DFT results

| Crystal | Space group | Method | Seebeck coefficient S (undoped, DOS scattering, 600 K) [μV K⁻¹] | Seebeck coefficient S (undoped, DOS scattering, 900 K) [μV K⁻¹] |
|---|---|---|---|---|
| Ag2SnSiTe4 | #42 | HSE06 with spin–orbit coupling | -548 | -373 |